Ag3As (trisilver arsenide) (space group P63/mmc), Vac_As^× center, 24-atom cell / PBE / density of states within about 0.4 eV of the Fermi level 0.334 states/eV per atom
Li2Ag2Sn2SbAs3 (space group Fmm2) / PBE / density of states within about 0.4 eV of the Fermi level 0.194 states/eV per atom / energy of mixing from LiAgSnSb2 and LiAgSnAs2 in the P-4m2 structure 4.893 meV/atom